Simulation summary

With PBEsol ΔSCF on r2SCAN+rVV10 geometries, we obtain for a Ga atom (bonded to 3 C, and to N of the surface) of intact adsorbed GaMe3 on AlN(10-10) slab with each top Al terminated by a single NH2 and each top N by a single H (surface concentration Γ = 1.08 nm⁻²) (remark: its lab check passed, but had no case like this; its calibration, in a metal, may not carry over) a Ga 2p3/2 binding energy (referenced to the vacuum level of the adsorbate-free surface, calibrated to one measured line) of 1120.10 eV.
Calculations on a surface Ga atom (bonded to 3 N, and to Cl of the adsorbate; 0.2 Å below the adsorbate-free surface's top heavy atom; one of 3 alike) beside reacted Si2Cl6 (split into Cl4Si2 (on Ga and N) and 2 × Cl (on Ga)) on clean GaN(10-10) (surface concentration Γ = 1.01 nm⁻²) with HSE06 ΔSCF on r2SCAN+rVV10 geometries (remark: its lab check passed, but had no case like this; its calibration, in a metal, may not carry over; other products may be lower) yield a Ga 2p3/2 binding energy (referenced to the vacuum level of the adsorbate-free surface, calibrated to one measured line) of 1121.99 eV.
Calculations on a surface Ga atom (bonded to 3 As, and to As of the adsorbate; 0.5 Å below the adsorbate-free surface's top heavy atom) beside intact adsorbed AsH3 on clean GaAs(110) (surface concentration Γ = 0.74 nm⁻²) with HSE06 ΔSCF on r2SCAN+rVV10 geometries (remark: its lab check passed, but had no case like this; its calibration, in a metal, may not carry over) yield a Ga 2p3/2 binding energy (referenced to the vacuum level of the adsorbate-free surface, calibrated to one measured line) of 1122.01 eV.
Calculations on a Ga atom (in C2H6GaO; bonded to O and C, and to 2 O of the surface) of the adsorbed product of the step O-GaMe2* + N2O → O-GaMe(OMe)* + N2 (earlier: GaMe3 binds at O-H and loses Me as CH4) on hydroxylated (010) surface of β-Ga2O3 with OH densities of 5.8 nm⁻² (terminal) and 5.8 nm⁻² (bridging) (surface concentration Γ = 0.73 nm⁻²) with HSE06 ΔSCF on r2SCAN+rVV10 geometries (remark: its lab check passed, but had no case like this; its calibration, in a metal, may not carry over; the product may have lower forms) yield a Ga 2p3/2 binding energy (referenced to the vacuum level of the adsorbate-free surface, calibrated to one measured line) of 1123.16 eV.
With r2SCAN ΔSCF on r2SCAN+rVV10 geometries, we obtain for a Ga atom (bonded to 3 Cl, and to O of the surface) of intact adsorbed GaCl3 on SiO2(101) (α-cristobalite, OSiMe3: 2.4 nm⁻², OH: 2.4 nm⁻²) (surface concentration Γ = 0.61 nm⁻²) (remark: its lab check passed, but had no case like this; one of several forms of this termination; its calibration, in a metal, may not carry over) a Ga 2p3/2 binding energy (referenced to the vacuum level of the adsorbate-free surface, calibrated to one measured line) of 1123.91 eV.
Calculations on a surface Ga atom (bonded to 4 O, and to N of the adsorbate; 1.0 Å below the adsorbate-free surface's top heavy atom) beside the adsorbed product of the step O-Zr(NMe2)3* + H2O → O-Zr(NMe2)2(OH)* + HNMe2 (earlier: Zr(NMe2)4 binds at O-H and loses NMe2 as HNMe2) on non-crystalline InGaZnO4 carrying 6.9 OH per nm² of surface (surface concentration Γ = 0.86 nm⁻²) with HSE06 ΔSCF on r2SCAN+rVV10 geometries (remark: its lab check passed, but had no case like this; one small patch, and a learned potential made the glass; the surface is metastable, as it has a lower form; its calibration, in a metal, may not carry over; the product may have lower forms) yield a Ga 2p3/2 binding energy (referenced to the vacuum level of the adsorbate-free surface, calibrated to one measured line) of 1121.93 eV.
Calculations on a Ga atom (in C2H6Ga; bonded to 2 C, and to 2 O of the surface) of the adsorbed product of the step O-H* + GaMe3 → O-GaMe2* + CH4 on Ge(100)-(2×1), with one OH and one H on each dimer, and every OH on the same side of the row (coverage 0.78 per nm²) with HSE06 ΔSCF on r2SCAN+rVV10 geometries (remark: its lab check passed, but had no case like this; its calibration, in a metal, may not carry over; the product may have lower forms) yield a Ga 2p3/2 binding energy (referenced to the vacuum level of the adsorbate-free surface, calibrated to one measured line) of 1121.58 eV.
Calculations on a Ga atom (in CH3Ga; bonded to C, and to 3 Pt of the surface) of reacted GaMe3 (split into CH3Ga (on Pt) and 2 × CH3 (on Pt)) on uncovered (111) face of platinum (surface concentration Γ = 0.94 nm⁻²) with PBEsol ΔSCF on r2SCAN+rVV10 geometries (remark: its lab check passed, but had no case like this; its calibration, in a metal, may not carry over; other products may be lower) yield a Ga 2p3/2 core-level binding energy (CLBE, Fermi-level reference, aligned to one measured peak) of 1116.24 eV.